Calculated properties

DFT (r2SCAN) gives hexagonal LaNi2Al9 (space group P6/mmm) an average QTAIM charge of La of 1.30 e, an average QTAIM charge of Ni of -4.77 e and an average QTAIM charge of Al of 0.92 e.
r²SCAN+rVV10 predicts that triclinic C11H16ClNO3 (space group P-1) has an average QTAIM charge of C of 0.14 e, an average QTAIM charge of H of 0.27 e, an average QTAIM charge of O of -1.25 e, an average QTAIM charge of N of -1.38 e and an average QTAIM charge of Cl of -0.76 e.
DFT (r2SCAN) gives monoclinic Ca8Ir2Pd (space group Cm) an average QTAIM charge of Ca of 1.15 e, an average QTAIM charge of Ir of -3.38 e and an average QTAIM charge of Pd of -2.43 e.
DFT (r2SCAN) predicts that PtAu3Ga2 (space group Cmc21) has an average QTAIM charge of Pt of -0.65 e, an average QTAIM charge of Au of -0.31 e and an average QTAIM charge of Ga of 0.79 e.
DFT (r2SCAN) gives orthorhombic BaSrAgZn (space group Amm2) an average QTAIM charge of Ba of 1.04 e, an average QTAIM charge of Sr of 1.23 e, an average QTAIM charge of Ag of -1.33 e and an average QTAIM charge of Zn of -0.94 e.
r²SCAN+rVV10 gives Sr2IBrF2 (space group P4mm) an average QTAIM charge of Sr of 1.65 e, an average QTAIM charge of I of -0.76 e, an average QTAIM charge of Br of -0.80 e and an average QTAIM charge of F of -0.87 e.
r²SCAN+rVV10 predicts that triclinic C13H10AgF3N4O3S (space group P-1) has an average QTAIM charge of F of -0.68 e.
DFT (r2SCAN) gives tetragonal NiPdCuSn (space group I-4m2) an average QTAIM charge of Ni of -0.09 e, an average QTAIM charge of Pd of -0.55 e, an average QTAIM charge of Cu of 0.07 e and an average QTAIM charge of Sn of 0.57 e.
r²SCAN+U predicts that orthorhombic PbMgMn2F8 (space group Cmmm) has an average QTAIM charge of Pb of 1.62 e, an average QTAIM charge of Mg of 1.80 e, an average QTAIM charge of Mn of 1.66 e and an average QTAIM charge of F of -0.84 e.
DFT (r2SCAN) predicts that BaV2O6 (space group C222) has an average QTAIM charge of Ba of 1.69 e, an average QTAIM charge of V of 2.26 e and an average QTAIM charge of O of -1.04 e.
DFT (r2SCAN) predicts that monoclinic Ag2AsS2 (space group C2/m) has an average QTAIM charge of Ag of 0.39 e, an average QTAIM charge of As of 0.56 e and an average QTAIM charge of S of -0.67 e.
DFT (r2SCAN) gives orthorhombic Ca2Ni3Ge5 (space group Ibam) an average QTAIM charge of Ca of 1.38 e, an average QTAIM charge of Ni of -0.40 e and an average QTAIM charge of Ge of -0.31 e.